DFT results

| compound | space group | system | functional | remark | result |
|---|---|---|---|---|---|
| LaNiSiN | P4/nmm | (100) surface, 9.5 Å film | BEEF-vdW | doubtful: it includes the strain energy of another functional's geometry | surface formation energy 1.5 J/m^2 |
| Y5NiAu4 | P4/mmm | (110) face, thickness t = 9.9 Å | HSE06 hybrid DFT | doubtful: it includes the strain energy of another functional's geometry | surface formation energy 1.0 J/m^2 |
| Mo2Cr2CN3 | P3m1 | - | DFT-LDA | - | density of electronic states g(E) within roughly 0.4 eV on either side of the Fermi level 0.490 states/eV per atom |
| MoNi8 | I4/mmm | (100) face, thickness t = 7.4 Å | HISS | - | computed band gap Eg 0.0 eV |